Simulation summary

RbK2TlBr4 (P2/m) was studied in DFT (r2SCAN), where its mean distance from the Br site to its 6 nearest neighbours equals 3.354 Å. Within DFT (r2SCAN), CsRbK2Br4 (P2/m) is found to have a mean distance from the Br site to its 6 nearest neighbours of 3.438 Å.